Computed values

Within r²SCAN, ZrN (Fm-3m) (in shear on (111) along [11-2], other stresses relaxed) is found to have a length of the most stretched Zr–N bond at 0% shear strain of 2.293 angstrom, a length of the most stretched Zr–N bond at 1.4% shear strain of 2.299 angstrom, a length of the most stretched Zr–N bond at 3.5% shear strain of 2.310 angstrom, a length of the most stretched Zr–N bond at 7% shear strain of 2.329 angstrom, a length of the most stretched Zr–N bond at 10.5% shear strain of 2.350 angstrom and a length of the most stretched Zr–N bond at 14% shear strain of 2.374 angstrom.